Calculated properties

Crystal  Symmetry  System  Method  Remark  Result
SnSi3C4  P3m1  -  PBE  without LO-TO splitting  ω_max(Γ) 877 cm^-1
monoclinic ordered Mg0.5Zn0.5I2  P2/m  -  LDA  -  computed Eg 1.82 eV
tetragonal K2HgF2Cl2  I4/mmm  -  PET-MAD-S 1.6 (machine-learned potential)  -  frequency of the lowest Γ-point optical mode (negative values denote imaginary frequencies) -51.89 cm^-1
monoclinic ordered SnSe1.25S0.75  Cm  +3% uniaxial strain along [001]  MACE-MPA-0+D3(BJ) (machine-learned potential)  -  cell volume per atom 25.0 A^3/atom
Mg2Cu  Fddd  -1% uniaxial strain along [010]  LDA  -  average DOS within approximately ±0.4 eV of the Fermi level 0.301 states/eV per atom
tetragonal zirconium vanadium nitride ZrVN2  P4/mmm  on the lattice of ZrTiN2  MACE-MPA-0 (machine-learned potential)  -  GH 93.61 GPa; aggregate Young's modulus Y (VRH) 241.2 GPa; elastic stiffness c11 326.0 GPa; elastic stiffness c12 122.5 GPa; elastic stiffness c13 117.8 GPa; elastic stiffness c33 339.6 GPa
tetragonal silver aluminum telluride AgAlTe2  I-42d  +3% uniaxial strain along [100], other dimensions held  LDA  doubtful  mean high-frequency relative permittivity 9.354; isotropically averaged refractive index n(λ → ∞) 3.058
rhombohedral ordered Ga0.75In0.25Sb  R3m  -  PET-OMat-S (machine-learned potential)  -  elastic stiffness c44 21.19 GPa